Simulation summary

With DFT (PBEsol), we obtain for a (010)-oriented orthorhombic MgCdZnSe3 surface [Imm2] (8.3 Å film) a calculated band gap of 1.85 eV.